1. L12 TaCo3 (Pm-3m), (311) surface, 5.4 Å film: PET-OMat-S (machine-learned potential) surface energy 2.9 J/m2
2. TiTa2Mo (Immm), (010) surface, 9.2 Å film: HISS+SOC (remark: doubtful: it includes the strain energy of another functional's geometry) surface energy 2.6 J/m2
3. SnPbTe2(11-20) (No. 160), slab thickness = 6.6 Å: HSE06 surface energy 0.3 J/m2
4. Ga5Co2Ba(010) (No. 71), slab thickness = 13.7 Å: PBEsol surface energy 1.2 J/m2
5. GeSi3C3Sn(010) (No. 38), slab thickness = 13.8 Å: r²SCAN+SOC surface energy 1.5 J/m2
6. ZrGe(010) (No. 63), slab thickness = 20.1 Å: PBEsol surface energy 1.6 J/m2
7. Pt4Rh(110) (No. 87), slab thickness = 13.1 Å: LDA (remark: doubtful: it includes the strain energy of another functional's geometry) surface energy 2.9 J/m2
8. GaAl4As3Sb2 (I-4m2), (100) surface, 4.2 Å film: HSE06 surface energy 0.5 J/m2